Simulation summary

According to G0W0 from r²SCAN (with r²SCAN's spin-orbit coupling added), alpha-B₃BiO₆ [C2] has a calculated least direct gap by G0W0 with spin-orbit coupling of 6.35 eV and a calculated excess of the least direct gap over the band gap by G0W0 with spin-orbit coupling of 0.37 eV.
According to G0W0 from r²SCAN (with r²SCAN's spin-orbit coupling added), BaSrTe₂ [R3̄m] has a calculated least direct gap by G0W0 with spin-orbit coupling of 3.44 eV and a calculated excess of the least direct gap over the band gap by G0W0 with spin-orbit coupling of 0.62 eV.
At the G0W0 from r²SCAN (with r²SCAN's spin-orbit coupling added) level, MoNaO₄Rb [I4̄] shows a calculated least direct gap by G0W0 with spin-orbit coupling of 7.87 eV and a calculated excess of the least direct gap over the band gap by G0W0 with spin-orbit coupling of 0.11 eV.
According to G0W0 from r²SCAN (with r²SCAN's spin-orbit coupling added), MgO₃Po [Pnma] has a calculated least direct gap by G0W0 with spin-orbit coupling of 4.01 eV and a calculated excess of the least direct gap over the band gap by G0W0 with spin-orbit coupling of 0.07 eV.